Calculated properties

When monoclinic (P21/c) Hf0.5Zr0.5O2 with Y on 9.38% of the cation sites and P on 9.38% of the cation sites (stress-free, one quasi-random Hf13Zr13Y3P3O64 cell) is calculated with r2SCAN+rVV10 (remark: a more distorted form of the stress-free monoclinic phase is lower), the effective CN of P is 4.5, the mean interatomic distance from P to its bonded neighbors is 1.632 angstrom, the effective CN of O is 2.8 and the mean interatomic distance from O to its bonded neighbors is 2.021 angstrom.

When monoclinic P21/c Hf$_{0.5}$Zr$_{0.5}$O$_2$ co-doped with La (6.25%) and P (6.25%) on the cation sublattice (no applied stress, one SQS realization with cell contents Hf$_{14}$Zr$_{14}$La$_2$P$_2$O$_{64}$) is calculated with r2SCAN+rVV10, the effective CN of P is 4.0, the mean interatomic distance from P to its bonded neighbors is 1.552 angstrom, the effective CN of O is 2.9 and the mean interatomic distance from O to its bonded neighbors is 2.056 angstrom.